Crystal & System & Theory & Remark & Energy of the proposed path's top above the adsorbed reactant [eV] \\
\hline
reaction Hf(NH2)CpCl2* → Hf(HCl)Cp(NH)Cl* on Hf/N-terminated HfN(100) & - & optB88-vdW//rev-vdW-DF2 & the same calculation in rev-vdW-DF2 missed its lab check; probably too high; no saddle, and the path may rise further; the top lies below the separated reactants or products & 2.70 \\
the reaction SiH3N(CH3)2* → N(CH3)2* + SiH3* on Si-terminated CoSi2(111) precovered with 9.0 Cl per nm² & 1.12 nm² cell & RPBE//rev-vdW-DF2 & the surface itself rearranges; the layer rearranges into a higher form than its reference, and a lower one may exist; may include a further rebuilding of the surface; a lower path may have been missed; no saddle, and the path may rise further; the reactant is unbound in this method, so this means little & 3.03 \\